Computed values

C (No. 227), substitutional La, neutral, 1 unpaired electron | HSE06 (partly with r²SCAN force constants) + T-matrix and Boltzmann transport (remark: the same calculation in r2SCAN missed its lab check; leaves out scattering by the defect's spin or reorientation; rough, as its electronic state depends on the k-points; the force constants are rough) | defect concentration at which κ$_{latt}$(300 K) is 10% below its defect-free value 9e+17 per cm³ | defect concentration at which κ$_{latt}$(300 K) is 50% below its defect-free value 1.2e+19 per cm³
the reaction CHCCCHCHC* → CCHCHC* + CHC* on Rh(211) precovered with 5.6 O per nm², 1.07 nm² cell | harmonic transition-state theory on RPBE//rev-vdW-DF2 (remark: the layer rearranges into a higher form than its reference, and a lower one may exist; the search may have missed a lower arrangement of the layer) | decadic logarithm of the forward rate coefficient in s⁻¹ at 200 °C 2.9 | decadic logarithm of the forward rate coefficient in s⁻¹ at 300 °C 4.7 | decadic logarithm of the forward rate coefficient in s⁻¹ at 400 °C 6.1 | log10 k$_{b}$ (s⁻¹ per site, unit coverages) at 300 °C -0.3
Al(CH$_{3}$)Cl* → Al(CH$_{3}$)* + Cl* on Al/Cu-terminated θ-CuAl$_{2}$(101) | harmonic transition-state theory on optB88-vdW//rev-vdW-DF2 (remark: the same calculation in rev-vdW-DF2 missed its lab check on barriers) | decadic logarithm of the forward rate coefficient in s⁻¹ at 200 °C 8.4 | decadic logarithm of the forward rate coefficient in s⁻¹ at 300 °C 9.1 | decadic logarithm of the forward rate coefficient in s⁻¹ at 400 °C 9.5 | log10 k$_{b}$ (s⁻¹ per site, unit coverages) at 300 °C 9.6
the reaction AlFI* → AlI* + F* on Al-terminated Ni2Al3(10-11) | harmonic transition-state theory on rev-vdW-DF2 (remark: this method missed its lab check on barriers) | decadic logarithm of the forward rate coefficient in s⁻¹ at 200 °C 8.3 | decadic logarithm of the forward rate coefficient in s⁻¹ at 300 °C 9.0 | decadic logarithm of the forward rate coefficient in s⁻¹ at 400 °C 9.4 | log10 k$_{b}$ (s⁻¹ per site, unit coverages) at 300 °C 7.1
amorphous In-Ga-Zn oxide (In:Ga:Zn = 5:1:6), In atom (bonded to 5 O; 3.28 Å from the defect) at interstitial H (charge -1; as H on metal; nearest metals Zn at 1.6 Å, In at 2.0 Å, In at 3.3 Å, In at 3.3 Å and Zn at 3.4 Å) | HSE06 on r²SCAN geometries (remark: such values missed their lab check, which had only other elements; a learned potential made the glass; usually not the lowest form at this charge; the sign means little, as η is near 1) | QCC C_Q for In-115 -248 MHz
amorphous Ga2O3, O atom (bonded to 3 Ga; to 4 Ga without the defect; 3.91 Å from the defect) at an O vacancy with one H 2.4 Å away (charge -1; as H on metal; the missing O was bonded to 4 Ga; the metals nearest to the vacant site are Ga at 1.2 Å, Ga at 1.5 Å, Ga at 3.2 Å, Ga at 3.4 Å and Ga at 3.4 Å) | LAK on r²SCAN geometries (remark: such values missed their lab check; a learned potential made the glass; metals trap two of the electrons) | electric quadrupole coupling constant C_Q of the O-17 nucleus 4.13 MHz
gas-phase dissociative electron attachment e⁻ + ScCl2(OtBu) → ScCl(OtBu)⁻ + Cl | B2GP-PLYP-D3(BJ)//ωB97X-D3(BJ) (remark: not checked against measurements) | thermodynamic energy threshold E$_{thr}$ at 0 K 4.30 eV
Si(100)-(2×1):F with one F per dimer atom, etch step (*Si)2SnF2 → the surface without it + SnF2(g) (SnF2 leaving; once the site has reacted with 1 F2; Sn in place of the reacting Si atom), 1.18 nm² cell | RPBE//r²SCAN+rVV10 (remark: r2SCAN+rVV10 missed its lab check on barriers; a higher saddle may lie on the way; the product is barely a minimum; the saddle covers only a later part of the step; the saddle covers only part of the step; the saddle may be that of another motion) | backward activation energy E$_{a}$,b (adsorbed products as reference) -0.01 eV
Ga dangling bond (backed by three As) with added OH near the interface of HfO2 on GaAs(110), 0.9 Å into the GaAs from interface 2, the lower (110) face of GaAs against HfO2 | DFT-HSE06 (remark: one site in one model; the site was built around H, so may be tight; a lower structure may be missing; the passivant also bonds to other atoms; not checked against measurements) | passivation reaction energy (negative = exothermic) with O$_{2}$ and H$_{2}$ molecules as reservoirs, E$_{F}$ at mid-gap of GaAs -3.50 eV | passivation reaction energy (negative if exothermic) from H$_{2}$O, releasing 1/2 H$_{2}$, Fermi level at mid-gap of GaAs -0.88 eV
W interstitial in a-Al$_{3}$O$_{3}$N, charge +4, mean over cells' lowest sites | DFT-r2SCAN (remark: a learned potential made the glass) | net atomic charge of W from Bader analysis 2.13 e | net magnetic moment (spin) 1 μ_B
a-InGaZnO$_{4}$ surface at a coverage of 6.9 OH/nm², band of the Ga-O stretch of OH bonded to Ga (mixed with the bend of OH bonded to two Zn; the lower in wavenumber of 2 such; 2 modes per cell) at the reacting site before the step O-H* + AlMe3 → O-AlMe2* + CH4, 1.2 nm² cell | r²SCAN+rVV10 (remark: not checked against measurements; one small patch, and a learned potential made the glass) | I$_{IR}$ per cell (E ⊥ surface) 30 km/mol
a Ga dangling bond (backed by three N) with added OH near the interface of Si3N4 on the polar faces of GaN, 0.6 Å into the GaN from interface 1, the Ga face, (0001), of GaN against Si3N4 | HISS (remark: one site in one model; the site was built around H, so may be tight; a lower structure may be missing; its depth differs with its charge; not checked against measurements) | passivation reaction energy (negative = exothermic) with O$_{2}$ and H$_{2}$ molecules as reservoirs, E$_{F}$ at mid-gap of GaN -3.33 eV | passivation reaction energy (negative if exothermic) from H$_{2}$O, releasing 1/2 H$_{2}$, Fermi level at mid-gap of GaN -0.57 eV